First-principles data

When V$_{In}^{×}$ in BaIn$_{4}$Si$_{3}$ (space group P4/mmm) (simulation box of 32 atoms) is calculated with LDA, the density of states within about 0.4 eV of the Fermi level is 0.497 states/eV per atom.